First-principles data

YTc₂ intermetallic [No. 194]; r2SCAN; minimum Tc–Tc interatomic distance: 2.61 Å; d_NN(Y–Tc): 3.14 Å
calcium molybdenum oxide (Ca₃MoO₆) [No. 12]; r2SCAN; shear modulus G: 54.6 GPa; modulus of elasticity in tension: 143 GPa; Poisson ratio (ν): 0.31; density: 3.98 g/cm3; bulk modulus B: 126 GPa; universal anisotropy index (5G_V/G_R + K_V/K_R − 6): 1.7
zirconium tin carbide (Zr₆Sn₂C) [No. 225]; r2SCAN; stiffness coefficient c11: 137 GPa; stiffness coefficient c12: 115 GPa; stiffness coefficient c44: 72.4 GPa
Cs₂NpO₂Br₄ [No. 12]; HSE06; computed E_gap: 2.62 eV
Ba₃Mn₂Ge₄O₁₄ [No. 5]; r²SCAN+U; shear modulus G: 25.9 GPa; modulus of elasticity in tension: 71.2 GPa; Poisson ratio (ν): 0.37; density: 5.16 g/cm3; bulk modulus B: 92.6 GPa; universal anisotropy index (5G_V/G_R + K_V/K_R − 6): 9.2
Fr2SnAt2Cl2 [I4/mmm], 119Sn Mössbauer spectrum; r²SCAN+rVV10; Sn isomer shift relative to CaSnO₃ or SnO₂: 4.10 mm/s; Mössbauer quadrupole splitting of tin: 0.87 mm/s; principal EFG component V_zz at the Sn site: -10.5 ×10²¹ V/m²; EFG asymmetry parameter η at the Sn site: 0.00
Co2Ni4Ga2C [P4/mmm]; r2SCAN; 3d orbital population per Co atom (occupied states): 7.8; normalized first moment of the occupied Co 3d projected density of states about E_F: -2.11 eV; 3d orbital population per Ni atom (occupied states): 8.8; normalized first moment of the occupied Ni 3d projected density of states about E_F: -2.03 eV; 4s orbital population per Ga atom (occupied states): 1.3; normalized first moment of the occupied Ga 4s projected density of states about E_F: -7.59 eV
(O₂)PtF₆ [No. 148]; HSE06; computed E_g (direct): 0.07 eV